| Crystal | Symmetry | System | Theory | Nuclear quadrupole coupling constant (NQCC) of gallium-69 [MHz] | Site spin magnetisation (Voronoi-cell integration) [electrons] |
|---|---|---|---|---|---|
| GaN | - | Va<sub>Ga</sub>, charge -2, spin 1/2, about Cs symmetry, nucleus: Ga with 4 N at 1.95 to 1.96 Å, 3.49 Å from the atom with the most spin | r2SCAN on HSE06 geometries | 2.33 | -0.002 |
| ZnGaInO<sub>4</sub> | No. 10 | O<sub>i</sub>–Mg<sub>Zn</sub>, Ga and Zn ordered in rows, charge +1, spin 1/2, about Cs symmetry, nucleus: Ga with 5 O at 1.87 to 2.14 Å, 4.49 Å from the atom with the most spin, mean of 2 alike | DD-PBE0 on HSE06 geometries | -9.83 | 0.000 |
| beta-Ga<sub>2</sub>O<sub>3</sub> | - | N<sub>O</sub>, charge +2, spin 1/2, on the O site with 3 Ga at a mean 1.91 Å, about C1 symmetry, nucleus: Ga with 5 O at 1.92 to 2.09 Å and 1 N at 2.10 Å, 2.1 Å from the atom with the most spin | DD-PBE0 on HSE06 geometries | -6.96 | -0.001 |